First-principles data

Crystal; Symmetry; System; Functional; Remark; Result
Fe3Co2Pd; P2/m; -; PBEsol; -; theoretical VBM–CBM gap 0.00 eV
Ca2ScTaO6; P4/mmm; -; LAK; -; effective mass of electrons 0.65 mₑ
Ir1 Rh3; #221; -; HSE06; -; lowest zone-center optical phonon frequency (negative if imaginary) 169.2 cm⁻¹
As1 S2 Te1; #1; -; rVV10; doubtful; effective mass of electrons 0.25 mₑ
Au8 Cr1 Zr1; #83; on the lattice of ZrTiAu8; PBEsol+SOC; -; "density of electronic states g(E) within roughly 0.2 eV on either side of the Fermi level 0.412 states/eV per atom; max. atomic spin moment ms 3.501 μB; largest single-atom μ_orb (magnitude) 0.039 μB"
Al8 Ir2 Rh1 Ti1; #123; -; r2SCAN; -; "phonon resistivity ρph perpendicular to c at T = 300 K 69.61 μΩ cm; e-ph resistivity at 300 K (I ∥ c) 64.34 μΩ cm; e-ph coupling constant 0.533; conduction-electron mean free path at 300 K 5.534 nm"
Ag3 Cu1 Sc4; #229; -; PET-OMAD-S (machine-learned potential); -; formation energy per atom -0.27 eV atom⁻¹
Al2 In5 Sb7; #160; -; HSE06; doubtful: it includes the strain energy of another functional's geometry; formation energy per atom -0.23 eV atom⁻¹
BaPAs; P21/m; -; SevenNet-0 (machine-learned potential); -; cell volume per atom 28.4 A^3/atom
Be1 Hg3 Se2 Te2; #35; -; r2SCAN; -; effective mass of electrons 0.05 mₑ
Ag1 Cd1 Rb1 Te2; #119; -; PET-MAD-S 1.6+D3(BJ) (machine-learned potential); without LO-TO splitting; highest phonon wavenumber at q = 0 (without LO–TO splitting) 146 cm⁻¹
Ta3 V2; #166; -; PBEsol; -; "elastic constant C33 274.2 GPa; elastic constant C44 63.68 GPa; orientationally averaged unscreened plasma frequency 6.190 eV; intraband plasma frequency ωp (E ∥ ab) 6.052 eV; free-carrier plasma energy in the c direction 6.457 eV; ρ0λ averaged over transport directions 5.698 10⁻¹⁶ Ω m²"
Cl2 Hg1 O2 Pb1 Sn1; #8; -; HSE06; -; theoretical VBM–CBM gap 2.94 eV
In5NP2As2; R3m; at 1 GPa; PET-MAD-S 1.6+D3(BJ) (machine-learned potential); -; lowest zone-center optical phonon frequency (negative if imaginary) 32.01 cm⁻¹
Co1 Ti2; #139; at 4 GPa; r2SCAN; without LO-TO splitting; highest phonon wavenumber at q = 0 (without LO–TO splitting) 354 cm⁻¹
CaZn3O4; P-4m2; -; LDA; -; cell volume per atom 12.4 A^3/atom
Ga1 In1 S1 Te1; #164; -1% biaxial strain in the (0001) plane; PET-MAD-S 1.6+D3(BJ) (machine-learned potential); -; lowest zone-center optical phonon frequency (negative if imaginary) 20.82 cm⁻¹
Ag3 Li1 S2; #166; -; PBEsol; -; effective mass of electrons 0.39 mₑ
C1 Hf1 Se1 Zr1; #186; on the lattice of HfZrCS; HSE06; -; theoretical VBM–CBM gap 0.00 eV
Pt1 Sr1 Ta1; #129; -; PBEsol; -; compression modulus 76 GPa
Ca1 Pd3 Sc2; #123; on the lattice of CaSc2Ni3; TM; -; density of electronic states g(E) within roughly 0.2 eV on either side of the Fermi level 0.552 states/eV per atom
Al1 O2 P1 S2; #1; -; HSE06; -; cell volume per atom 19.6 A^3/atom
Au3 Cu2 V1; #123; -; PET-MAD-S 1.6 (machine-learned potential); not the ground state; compression modulus 150 GPa
KAuO2; C2/m; -; PBEsol; -; "extinction coefficient at 193 nm 1.040; static refractive index n(0) averaged over directions 2.051"